DFT results

Task: estimate the r2SCAN+rVV10 result for Mn substituting for Cd (next to 2 S, 1 Se and 1 Te) in Cd6S4SeTe (P1) (1 in 12).
Answer: cell spin magnetic moment 5 μ_B and largest atomic spin magnetic moment 4.364 μ_B